Calculated properties

When Mo_i in amorphous Na2Si2O5 (charge +1, mean over cells' lowest sites) is calculated with r²SCAN (remark: this method missed its lab check; a learned potential made the glass), the distance from Mo to its nearest neighbor is 2.04 Å.